Computed values

Heusler Ni2HfGa; DFT (r2SCAN); shear modulus: 38 GPa; Young's modulus: 107 GPa